Crystal; Space group; Method; ρ [g cm⁻³]; E_hull (compound itself excluded from the hull) [meV per atom]; Crystal binding energy relative to isolated atoms [eV/atom]; Fermi-level density of states [per eV per atom]
YbMg2B6; P6/mmm; r²SCAN; 5.19; 115; 5.00; 0.55